Computed values

formula  case  method  remark  solute segregation energy, referenced to a substitutional site in bulk RhAl (negative values favour segregation) [eV]
Si substituting for Al at the Σ3 (112)[1-10] symmetric tilt grain boundary in CsCl-type RhAl  substituting on the most open Al site, one solute atom per 0.87 nm²  r2SCAN meta-GGA  not checked against measurements  -0.19